## orthorhombic Ru2TbCP (Cmcm)
r²SCAN results
average Bader volume per Tb atom: 15.2 Å³
average Bader volume per Ru atom: 15.5 Å³
average Bader volume per C atom: 11.6 Å³
average Bader volume per P atom: 15.2 Å³